Calculated properties

Formula & Symmetry & Case & Method & Remark & Result \\
\hline
2H-tungsten diselenide & - & Ge at the W position (Ge$_\text{W}$) & r2SCAN+rVV10 & this charge state isn't settled & r$_{min}$(Ge–Se), charge state q = 0 2.45 Å; magnitude of the Ge displacement from its lattice site for defect charge 0 0.65 Å \\
monoclinic As2Se3 & P21/c & Ge on Se's site, on the 4e site with 2 As neighbours at a mean 2.43 Å & DD-RSH-CAM & - & r$_{min}$(Ge–Se), charge state q = +2 2.57 Å; magnitude of the Ge displacement from its lattice site for defect charge +2 1.89 Å; r$_{min}$(Ge–As), charge state q = 0 2.47 Å; magnitude of the Ge displacement from its lattice site for defect charge 0 0.60 Å; r$_{min}$(Ge–As), charge state q = -1 2.50 Å; magnitude of the Ge displacement from its lattice site for defect charge -1 0.21 Å \\